Crystal; Space group; Case; Theory; Remark; Calculated energy gap [eV]; measured
NbTaCaBaO6; #216; -; HISS+SOC; -; 0.00; -
Au3AgPd2Cr2; #69; -; PBEsol+DMFT; -; 0.00; -
Cu2ErMg; #225; -; HSE06; not the ground state; 0.00; -
F; Cmce; -; HSE06+D3; -; 6.55; -
Sn4S3Te; C2/m; -; TM; -; 0.00; -
C6H8Cl2N2Pd; #13; (010) in-plane biaxial strain of +1%; optB88-vdW; -; 1.29; -
Ga4As3Sb; R3m; -; HSE06; -; 0.36; GaAs0.75Sb0.25 (alloy, F-43m): band gap = 1.08 eV (film, 300 K, photoemission)
Sc2Mg2S3Te2; #164; in the Mg2Al2S3Te2 lattice; vdW-DF3-opt1; -; 1.36; -